DFT results

* Au₄GaBi intermetallic (space group C2/m): DFT (r2SCAN) n(Bi 6s) per atom summed over filled states 1.9, barycentre of the filled part of the Bi 6s band referenced to the Fermi energy -10.92 eV, n(Bi 6p) per atom summed over filled states 3.1, barycentre of the filled part of the Bi 6p band referenced to the Fermi energy -3.16 eV
* Ag3Ru(NH3)6(CN)6·2H2O (space group P-1): r2SCAN+rVV10 principal EFG component V_zz at the Ru site 20.3 ×10²¹ V/m², quadrupole asymmetry parameter for ruthenium 0.86, absolute value of the nuclear quadrupole coupling constant of ruthenium 226 MHz, highest NQR transition frequency for Ru 61.1 MHz, principal EFG component V_zz at the O site -14.0 ×10²¹ V/m², quadrupole asymmetry parameter for oxygen 0.84
* Hg₃Tl intermetallic (space group Pm3̄m): DFT (r2SCAN) nearest-neighbour spacing d(Hg–Hg) 3.38 Å, shortest Hg–Tl distance 3.38 Å
* Mg₅RhAu₆ intermetallic (space group Immm): DFT (r2SCAN) plasma energy 5.41 eV, root-mean-square Fermi velocity 7.39 ×10⁵ m/s, ρ_0 × λ 13.7 ×10⁻¹⁶ Ω m², smallest principal plasma frequency 4.79 eV, maximum plasma frequency 5.69 eV, resistivity–mean free path product along the best axis 11.8 ×10⁻¹⁶ Ω m²
* Sc₅CoPt₂In₂ intermetallic (space group P4/mbm): DFT (r2SCAN) density of states at the Fermi level with spin-orbit coupling 0.60 per eV per atom
* Li6CuO4 (space group P42/nmc): DFT (r2SCAN) shortest Li–O distance 1.87 Å, shortest Cu–O distance 1.96 Å
* MnFe3Ni6 (space group P21/m): DFT (r2SCAN) enthalpy of formation -0.13 eV per atom
* K2NpCl6 (space group C2/m): r2SCAN+rVV10 site-projected magnetic moment of Np 2.85 μ_B
* Rb₃Bi₂SbTe₆ (space group C2/m): r2SCAN shifted to the HSE06 gap with spin–orbit coupling long-wavelength refractive index 3.59, ion-clamped dielectric constant 12.9, 589 nm refractive index 4.12, birefringence Δn at long wavelengths 0.659, birefringence value (Δn) at λ = 589 nm 0.391, photon energy at which the direct absorption coefficient reaches 1 μm⁻¹ 1.09 eV
* La₁₂Cu₅In intermetallic (space group Immm): DFT (r2SCAN) average Bader volume of La 30.5 Å³, average Bader volume of Cu 25.8 Å³, average Bader volume of In 45.1 Å³
* barium ruthenium iridium oxide BaRuIrO₆ (space group P312): DFT (r2SCAN) energy offset ΔE to the next same-spin valence band 0.01 eV
* barium aluminum antimonide BaAl₂Sb₂ (space group R3̄m): r2SCAN+rVV10 barium 5d density of states at the Fermi energy per eV per barium atom 0.069, aluminum 3p density of states at the Fermi energy per eV per aluminum atom 0.007, antimony 5s density of states at the Fermi energy per eV per antimony atom 0.003, antimony 5p density of states at the Fermi energy per eV per antimony atom 0.016
* pentasodium aluminate (space group Pbca): DFT (r2SCAN) r2SCAN band gap without spin-orbit coupling 3.24 eV
* sodium copper rhenium oxide NaCuRe₂O₈ (space group C2/m): DFT (r2SCAN) average electron effective mass 4.20 m₀
* Ti₄V₃Cr₅ intermetallic (space group Amm2): DFT (r2SCAN) enthalpy of formation 0.08 eV per atom
* Cs2Pu2Cl7 (space group Cmmm): r2SCAN+rVV10 shortest Pu–Cl distance 2.86 Å, shortest Cs–Cl distance 3.33 Å
* silver zinc palladium fluoride AgZnPdF₆ (space group C2/c): DFT (r2SCAN) (remark: Some of its fitted couplings may be false, so none of these values can be relied on) θ_CW 1.3 K
* yttrium silver magnesium selenide Y₂Ag₃MgSe₆ (space group C2/m): DFT (r2SCAN) ε″ (interband, 0.5 eV) 14, ε″ (interband, 0.75 eV) 4.7, ε″ (interband, 1 eV) 3.3, ε″ (interband, 1.25 eV) 1.7, ε″ (interband, 1.5 eV) 0.98, ε″ (interband, 2 eV) 0.55
* SrPbMnCl6 (space group P-31c): r2SCAN+U+rVV10 shortest Mn–Cl distance 2.55 Å, shortest Sr–Cl distance 2.87 Å, shortest Pb–Cl distance 2.90 Å
* bismuth niobium oxide Bi₃NbO₇ (space group C222₁): DFT (r2SCAN) mass per unit volume 8.44 g/cm^3
* TlNiInCl6 (space group P312): r2SCAN+U+rVV10 shifted to the HSE06 gap refractive index at 589 nm (E ⊥ c) 1.88, RI at 589 nm (along c) 1.90
* barium lead magnesium bromide BaPbMgBr₆ (space group P3̄1c): r2SCAN+rVV10 principal EFG component V_zz at the Ba site 0.79 ×10²¹ V/m², quadrupole asymmetry parameter for barium 0.00, absolute value of the nuclear quadrupole coupling constant of barium 4.50 MHz, highest NQR transition frequency for Ba 2.25 MHz, principal EFG component V_zz at the Pb site 4.76 ×10²¹ V/m², quadrupole asymmetry parameter for lead 0.00
* europium gold aluminum silicide Eu₂Au₃Al₄Si₂ (space group Cmmm): DFT (r2SCAN) enthalpy of formation -0.67 eV per atom
* IrPtGa₂ intermetallic (space group P4/mmm): DFT (r2SCAN) spectral reflectance R(λ) at 450 nm 48 %, spectral reflectance R(λ) at 550 nm 45 %, spectral reflectance R(λ) at 633 nm 52 %, spectral reflectance R(λ) at 650 nm 54 %